{"formula": "HfTiI₅Br", "sg": "Cm", "case": "SL with (m, n) = (1, 1)", "xc": "rev-vdW-DF2", "mean interatomic distance between titanium and its 7 nearest neighbouring atoms [angstrom]": 2.843, "mean interatomic distance between hafnium and its 7 nearest neighbouring atoms [angstrom]": 2.868}